* Pd<sub>3</sub>RhTe<sub>6</sub> (R3, no. 146), neutral interstitial H atom, 30 atoms/cell: AM05 electronic DOS in a window of about ±0.4 eV centered on the Fermi energy 0.523 states/eV per atom
* Ga<sub>3</sub>Al<sub>5</sub>Co<sub>6</sub> (Pm, no. 6): N12 electronic DOS in a window of about ±0.4 eV centered on the Fermi energy 0.695 states/eV per atom
* Y5Ag (P4/mmm), Sc substituting for Y (site 1 of 3), 1 in 20: PBEsol electronic DOS in a window of about ±0.4 eV centered on the Fermi energy 1.432 states/eV per atom
* BaNi2SnSb (P4/nmm): SCAN+rVV10 electronic DOS in a window of about ±0.4 eV centered on the Fermi energy 0.655 states/eV per atom
* SrFe2PAs (I4mm), neutral Sr vacancy, 25-atom cell: HSE06 electronic DOS in a window of about ±0.4 eV centered on the Fermi energy 0.462 states/eV per atom
* 1T'-TaTe<sub>2</sub>, I replacing Te (site 2 of 3), sublattice concentration 1/18: r2SCAN+D3(BJ) (remark: doubtful: the cells may differ in a second way, such as a distortion that only some of them made, so their differences needn't come from the stated change) electronic DOS in a window of about ±0.4 eV centered on the Fermi energy 0.355 states/eV per atom
* IrCa<sub>2</sub>B (R3m, no. 160), neutral Ca-site vacancy (site 2 of 2), 28 atoms/cell: HSE06 electronic DOS in a window of about ±0.4 eV centered on the Fermi energy 0.457 states/eV per atom
* Zr3IrRh2Zn3 (P31m): BLYP electronic DOS in a window of about ±0.4 eV centered on the Fermi energy 0.721 states/eV per atom
* NbHf<sub>2</sub>Al<sub>4</sub>C<sub>6</sub> (R-3m, no. 166), In replacing Al (4-fold site), sublattice concentration 1/16: HSE06 electronic DOS in a window of about ±0.4 eV centered on the Fermi energy 0.139 states/eV per atom
* V<sub>2</sub>Te (P4/nmm, no. 129), Se replacing Te, sublattice concentration 1/8: rVV10 electronic DOS in a window of about ±0.4 eV centered on the Fermi energy 0.873 states/eV per atom
* RuYP (P-62m, no. 189): r2SCAN electronic DOS in a window of about ±0.4 eV centered on the Fermi energy 0.301 states/eV per atom
* Pd<sub>4</sub>Mg<sub>3</sub>Sb (R-3m, no. 166), neutral Mg-site vacancy (8-fold site), 32 atoms/cell: r2SCAN-L electronic DOS in a window of about ±0.4 eV centered on the Fermi energy 0.341 states/eV per atom